DFT results

DD-RSH-CAM predicts that an interstitial Ag atom (Ag_i) in cubic Dy2O3 (remark: the guest may have taken a host atom's site; this charge state isn't settled) has a minimum Ag–O interatomic distance in charge state -2 of 2.39 Å.
DD-RSH-CAM gives a silver-on-cerium substitution in cubic ceria a minimum Ag–O interatomic distance in charge state +2 of 1.95 Å, a silver displacement from the lattice site in the +2 charge state of 1.14 Å, a minimum Ag–O interatomic distance in charge state -1 of 1.96 Å, a silver displacement from the lattice site in the -1 charge state of 1.08 Å, a minimum Ag–O interatomic distance in charge state -3 of 2.57 Å and a silver displacement from the lattice site in the -3 charge state of 0.00 Å.
DFT (r2SCAN) gives an interstitial Ag atom (Ag_i) in ferroelectric LiTaO3 (space group R3c) a minimum Ag–O interatomic distance in charge state 0 of 2.16 Å.
DD-RSH-CAM predicts that Ag replacing Y (AgY) in rhombohedral YOF (space group R-3m) (remark: this charge state isn't settled) has a minimum Ag–O interatomic distance in charge state +3 of 1.93 Å and a silver displacement from the lattice site in the +3 charge state of 0.96 Å.